compound, case, theory, remark, result
dimerized Si₀.₅Ge₀.₅(100)-(2×1) with all dimer atoms singly capped by hydrogen, "etch step (*Ge)2(*SiH)Ge• + HF(g) → (*Ge)2(*SiH)GeF + H(g) (the dangling bond taking F from HF), 1.22 nm² cell", r2SCAN+rVV10, not checked against measurements; one random arrangement of the alloy, ΔE (separated reactants → separated products) 1.10 eV
reaction Rh(MeCp)* + H* → Rh* + MeCpH* on Rh(100), MeCpH: 1-methylcyclopentadiene, optB88-vdW//rev-vdW-DF2, "this method puts whole depositions too far uphill; a ligand is bound by another atom than usual; an adsorbate's ring lies on the surface, and has nearly left its metal", "energy change of the surface reaction, each species adsorbed on its own 0.50 eV"
amorphous HfSiO4, "reaction Hf-O + H2S → Hf-SH + H-O of one molecule with one Hf-O bond, at one 2.02 Å bond picked as typical, with the attacked Hf bonded to 6 O, and the leaving O to 3 Hf at angles of 113° and 147° to the bond", PBE0-D3(BJ) on r2SCAN+rVV10 geometries, the same calculation in r2SCAN+rVV10 missed its lab check on reaction energies; a learned potential made the glass; other bonds change too; the search is unsure in glasses with a metal; the attacked bond doesn't fully break; includes a lasting rearrangement of the glass, reaction energy relative to the gas-phase molecule and the pristine glass (negative = exothermic) 0.50 eV
the reaction TaCp(CO)3* → Ta(CO)3* + (Cp)* on N-terminated ε-TaN(10-11), -, rev-vdW-DF2, this method puts whole depositions too far uphill, "energy change of the surface reaction, each species adsorbed on its own -0.26 eV"
HfF4(100), "ligand transfer F* + SiBr4 → Br* + SiFBr3, which hands Br to a top Hf atom (originally bonded to 6 F), 1.52 nm² cell", RPBE//r2SCAN+rVV10, not checked against measurements; the product has a lower form, energy of the separated products relative to the most strongly bound state found -0.25 eV
the reaction Ir(EtCp)(chd)* + O* → Ir(EtCp)* + cyclo[CH(O)CHCH2CH2CHCH]* on Ir(100), "chd: 1,3-cyclohexadiene", RPBE//rev-vdW-DF2, "this method puts whole depositions too far uphill; an adsorbed state has a lower form, perhaps behind a barrier", "energy change of the surface reaction, each species adsorbed on its own -2.95 eV"
the reaction Al(CH3)3I* → Al(CH3)3* + I* on Al-terminated D023-ZrAl3(110), -, optB88-vdW//rev-vdW-DF2, this method puts whole depositions too far uphill; an adsorbate has partly split, "energy change of the surface reaction, each species adsorbed on its own -0.55 eV"
"SnO₂(110) (rutile, P4_2/mnm, clean surface)", "etch step *SnBr2 + HBr(g) → *SnBr2-Br + H (on 1 O) (HBr splitting its H-Br bond; once the site has reacted with 2 HBr), 1.29 nm² cell", rev-vdW-DF2//r2SCAN+rVV10, not checked against measurements; a surface atom is also pulled from its site; other bonds change too; sensitive to the slab's thickness; the product isn't quite the equation's, E_rxn (product minus isolated reactants) -2.39 eV
amorphous CaMgSi2O6, "reaction Ca-O + H2 → Ca-H + H-O of one molecule with one Ca-O bond, at one 2.47 Å bond picked as typical, with the attacked Ca bonded to 5 O, and the leaving O to 1 Si, 2 Mg and 1 Ca at angles of 92°, 97° and 117° to the bond", rev-vdW-DF2 on r2SCAN+rVV10 geometries, the same calculation in r2SCAN+rVV10 missed its lab check on reaction energies; a learned potential made the glass; other bonds change too; the search is unsure in glasses with a metal; includes a lasting rearrangement of the glass, reaction energy relative to the gas-phase molecule and the pristine glass (negative = exothermic) 2.36 eV
the reaction Mo(cyclo[CCHCHCHCH])(Cp)* → Mo(Cp)* + cyclo[CCHCHCHCH]* on Mo(111), -, rev-vdW-DF2, "this method puts whole depositions too far uphill; an adsorbate's ring lies on the surface, and has nearly left its metal", "energy change of the surface reaction, each species adsorbed on its own -0.33 eV"
the reaction CH3CH2CH2CH* → CH3CH2CH2C* + H* on Si-terminated hexagonal MoSi2(10-11), -, r2SCAN+rVV10//rev-vdW-DF2, not checked against measurements, "energy change of the surface reaction, each species adsorbed on its own 0.22 eV"
reaction Si2Cl6* → 2 SiCl3* on Si-terminated C54-TiSi2(111) precovered with 8.8 Si per nm², 1.36 nm² cell, rev-vdW-DF2, not checked against measurements, "energy change of the surface reaction, each species adsorbed on its own -1.06 eV"
Al(CH₂CHCH₂)(C₂H₅)* dissociation to Al(CH₂CHCH₂)* + C₂H₅* on NiAl(100)-Al, -, rev-vdW-DF2, this method puts whole depositions too far uphill, "energy change of the surface reaction, each species adsorbed on its own -0.17 eV"
the reaction SiHBr3* → SiBr3* + H* on Si-terminated HfSi(210) (axes b < c < a), -, RPBE//rev-vdW-DF2, not checked against measurements, "energy change of the surface reaction, each species adsorbed on its own -0.40 eV"
"4H-SiC(0001̄):H (1 ML, one H per top C atom)", "etch step (*Si)3CH + Cl(g) → (*Si)3C• + HCl(g) (Cl• taking H), 0.98 nm² cell", r2SCAN+rVV10, not checked against measurements; on the hexagonally stacked one of this polytype's two terraces; without the halogen atom's spin-orbit coupling, ΔE_rxn (separated reactants → separated products) -0.21 eV
surface reaction cyclo[CH(SiCl₃)CHCHCHCH]* → (C5H5)* + SiCl₃* over the Si/Ti-terminated (0001) plane of Ti₅Si₃, -, optB88-vdW//rev-vdW-DF2, not checked against measurements; the program warned about an electronic state, "energy change of the surface reaction, each species adsorbed on its own -2.51 eV"